- K5LiO2Po [P4/mmm]: GGA-PBEsol lowest optical phonon frequency at Γ (imaginary shown as negative) 67.82 cm⁻¹